[DFT-PBEsol] Zn2SSe (space group I41/amd), at 2 GPa: density of states within about 0.2 eV of the Fermi level = 0.287 states/eV per atom
[r2SCAN+D3(BJ)] MgZr3 (space group I4/mmm), +1.5% biaxial strain in the (001) plane, other dimensions held (remark: doubtful: the average over energy may be far from the value at the Fermi level itself, and can even change the other way): density of states within about 0.2 eV of the Fermi level = 0.785 states/eV per atom
[revTPSS] MgHfAgZn (space group F-43m): density of states within about 0.2 eV of the Fermi level = 0.394 states/eV per atom, mean Fermi velocity = 6.483 10⁵ m/s
[r2SCAN+rVV10] CoGa2 (space group P4/mmm), +2% isotropic strain within the (110) plane: density of states within about 0.2 eV of the Fermi level = 0.516 states/eV per atom, mean Fermi velocity = 5.487 10⁵ m/s, Drude plasma energy (mean over directions) = 5.878 eV, resistivity times mean free path, ρλ (mean over directions) = 9.430 10⁻¹⁶ Ω m², energy relative to the unstrained cell = 8.753 meV/atom, mean in-plane stress, positive in tension = 4.747 GPa
[HISS] In3Sn (space group Pm-3m) (remark: doubtful): density of states within about 0.2 eV of the Fermi level = 0.388 states/eV per atom, mean Fermi velocity = 10.94 10⁵ m/s
[DFT-HSE06] HfVWSi6 (space group Fmm2): density of states within about 0.2 eV of the Fermi level = 0.182 states/eV per atom
[MGGAC] MgY4Ga3 (space group P4/mmm): density of states within about 0.2 eV of the Fermi level = 0.446 states/eV per atom
[DFT-PBEsol] AgIr2Sn2 (space group P-3m1): density of states within about 0.2 eV of the Fermi level = 0.496 states/eV per atom, shear modulus (Hill average) = 38.23 GPa, Young's modulus (Hill average) = 106.2 GPa, elastic constant C11 = 210.3 GPa, elastic constant C12 = 146.7 GPa, elastic constant C13 = 112.2 GPa
[DFT-PBEsol] VPtGe (space group P2_1/m): density of states within about 0.2 eV of the Fermi level = 0.515 states/eV per atom, shear modulus (Hill average) = 81.49 GPa, Young's modulus (Hill average) = 215.9 GPa, Poisson's ratio (Hill average) = 0.325, longitudinal speed of sound in a polycrystal = 5.038 km/s, transverse speed of sound in a polycrystal = 2.565 km/s
[MS2] MoP (space group P-6m2): density of states within about 0.2 eV of the Fermi level = 0.396 states/eV per atom, mean Fermi velocity = 6.094 10⁵ m/s
[WC] NbVAu8 (space group Cmmm): density of states within about 0.2 eV of the Fermi level = 0.546 states/eV per atom, spin polarisation near the Fermi level = -6.63 %, largest spin moment on one atom = 1.282 μB
[TPSS] Si4C3Ge (space group P-43m): density of states within about 0.2 eV of the Fermi level = 0.139 states/eV per atom
[DFT-PBEsol] ScS (space group P-6m2), at the lattice parameters of ScSe: density of states within about 0.2 eV of the Fermi level = 1.456 states/eV per atom, mean Fermi velocity = 2.077 10⁵ m/s
[HSE12] antiperovskite Co3CuN: density of states within about 0.2 eV of the Fermi level = 0.135 states/eV per atom, spin polarisation near the Fermi level = -27.27 %, shear modulus (Hill average) = 97.31 GPa, Young's modulus (Hill average) = 250.0 GPa, elastic constant C11 = 347.4 GPa, elastic constant C12 = 116.8 GPa
[WC] BaYPt2 (space group Amm2): density of states within about 0.2 eV of the Fermi level = 0.473 states/eV per atom, mean Fermi velocity = 4.834 10⁵ m/s
[rMS-RPBEl] Ta3In (space group P4/mmm): density of states within about 0.2 eV of the Fermi level = 0.542 states/eV per atom, mean Fermi velocity = 3.811 10⁵ m/s